Simulation summary

Crystal, Symmetry, Case, Theory, Remark, Substitution energy [eV]
W₃MoSe₆Te₂, Pmm2, "Sb dopant on a Te site, 1 in 4", SevenNet-l3i5+D3(BJ) (machine-learned potential), -, 0.61
Y₄SiAsS₂, P2/m, "Sn dopant on a Si site, 1 in 4", PET-OMAD-S (machine-learned potential), -, 0.55
Y₃Mn₂Ni₇, C2/m, "Re dopant on a Mn site, 1 in 6", SevenNet-0 (machine-learned potential), -, 0.01
Rb2PtTe2, C2/m, "Bi substituting for Pt, 1 in 7", MS0, doubtful: it includes the strain energy of another functional's geometry, 1.32
CaNi₃Al₂, P6/mmm, "Zr dopant on a Ca site, 1 in 6", PET-MAD-S 1.6 (machine-learned potential), -, -0.34
Mg₄As₃, I4̄3d, "Pb dopant on a Mg site, 1 in 16", PBEsol+SOC, -, 1.38
Ba₃CaNi, R3̄m, "Cu dopant on a Ni site, 1 in 7", PBEsol, -, 0.05
chalcopyrite CuInSe2, I-42d, "Ca substituting for In, 1 in 8", BEEF-vdW, doubtful: it includes the strain energy of another functional's geometry, -1.82